First-principles data

sodium tetrahydroaluminate (NaAlH$_{4}$) [No. 63], at the lattice parameters of NaGaH$_{4}$
functional: hybrid DFT (HSE06)
calculated band gap E$_{g}$: 6.0 eV

GaIn$_{4}$P$_{2}$Sb$_{3}$ [No. 160]
functional: TM
calculated band gap E$_{g}$: 0.0 eV

HgMg$_{4}$S$_{2}$Se$_{3}$ [No. 160], [11-20], [0001] shear strain component = +1.2%
functional: DFT (r2SCAN)
calculated band gap E$_{g}$: 1.3 eV

Zn$_{3}$MgS$_{2}$SeTe [No. 6]
functional: HISS
calculated band gap E$_{g}$: 2.2 eV

MoNiF$_{6}$ [No. 148]
functional: PBEsol0
calculated band gap E$_{g}$: 2.9 eV

rock-salt sodium bromide
functional: GW (G₀W₀@PBE)
calculated band gap E$_{g}$: 6.8 eV
expt.: band gap = 7.5 eV (NaCl structure, approximate value)

aluminum orthotantalate (AlTaO$_{4}$) [No. 65]
functional: WC
calculated band gap E$_{g}$: 1.9 eV

Ga$_{4}$C$_{3}$ [No. 166]
functional: DFT-PBEsol
calculated band gap E$_{g}$: 0.2 eV

BaLa2SnO6 [R3], -1.5% uniaxial strain along [0001]
functional: hybrid DFT (HSE06)
calculated band gap E$_{g}$: 4.8 eV

FeSc [No. 221]
functional: DFT (r2SCAN)
calculated band gap E$_{g}$: 0.0 eV

La6N4SeS [C2/m]
functional: vdW-DF3-opt1
calculated band gap E$_{g}$: 0.0 eV

B8P5Sb3 [Pm]
functional: r2SCAN+SOC
calculated band gap E$_{g}$: 0.3 eV

ZnMgO$_{2}$ [No. 160]
functional: evGW0@r2SCAN
calculated band gap E$_{g}$: 4.1 eV
expt.: Mg0.5Zn0.5O (alloy): band gap = 4.5 eV (film, metastable solid solution)

Hg$_{5}$S$_{2}$SeTe$_{2}$ [No. 160]
functional: DFT (LDA)
calculated band gap E$_{g}$: 0.0 eV

PtCo$_{2}$Nb [No. 225]
functional: DFT (LDA)
calculated band gap E$_{g}$: 0.0 eV

FeRuTiGe [No. 216], +3% uniaxial deformation along [001], cell otherwise fixed
functional: TASK
calculated band gap E$_{g}$: 0.2 eV

ZnMg$_{3}$Si$_{2}$O$_{8}$ [No. 8], uniaxially strained by +3% along [001]
functional: DFT-PBEsol
calculated band gap E$_{g}$: 3.4 eV

magnesium pyrovanadate (Mg$_{2}$V$_{2}$O$_{7}$) [No. 12]
functional: GW (G₀W₀@r2SCAN)
remark: doubtful: the cells may differ in a second way, such as a distortion that only some of them made, so their differences needn't come from the stated change
calculated band gap E$_{g}$: 4.5 eV

Al$_{2}$GaInSb$_{2}$As$_{2}$ [No. 8]
functional: hybrid DFT (HSE06)
calculated band gap E$_{g}$: 0.9 eV

ScInN2 [Pmmn], -3% uniaxial strain along [001]
functional: DFT (r2SCAN)
calculated band gap E$_{g}$: 2.2 eV

AlCo$_{2}$Ge$_{2}$ [No. 164], biaxially strained by +1% in the (0001) plane
functional: hybrid DFT (HSE06)
calculated band gap E$_{g}$: 0.0 eV

Sc2In2Y3N7 [R3m]
functional: revPBE0
calculated band gap E$_{g}$: 2.6 eV

LiHfPtGa [F-43m]
functional: B1WC
calculated band gap E$_{g}$: 2.1 eV

Al$_{2}$CdZnBr$_{8}$ [No. 1], at the lattice parameters of ZnCdAl$_{2}$Cl$_{8}$
functional: HSE06+D3(BJ)
calculated band gap E$_{g}$: 3.8 eV

Ca2N2F [C2/c], on the lattice of Ba2N2F
functional: DFT (LDA)
calculated band gap E$_{g}$: 0.0 eV

ZnMgPb$_{3}$Te$_{5}$ [No. 160]
functional: rev-vdW-DF2
calculated band gap E$_{g}$: 0.0 eV

NiCo$_{2}$RuSi$_{8}$ [No. 123]
functional: DFT (r2SCAN)
calculated band gap E$_{g}$: 0.0 eV

cadmium gallium telluride (CdGa$_{2}$Te$_{4}$) [No. 166]
functional: HSE06+D3(BJ)
remark: doubtful
calculated band gap E$_{g}$: 0.3 eV

orthorhombic PtSi [Pnma], -1.5% biaxial strain in the (100) plane
functional: hybrid DFT (HSE06)
calculated band gap E$_{g}$: 0.0 eV
expt.: unstrained PtSi (B31, Pnma): band gap = 0 eV (a metal, no gap)

GaBr [C2/m], on the lattice of GaCl
functional: HSE06+D3(BJ)
calculated band gap E$_{g}$: 1.0 eV

AlGa$_{2}$InSb$_{4}$ [No. 38]
functional: DFT (r2SCAN)
calculated band gap E$_{g}$: 0.4 eV

Zn$_{2}$Mg$_{3}$Te$_{5}$ [No. 119], uniaxially strained by +1.5% along [001]
functional: DFT (r2SCAN)
calculated band gap E$_{g}$: 2.2 eV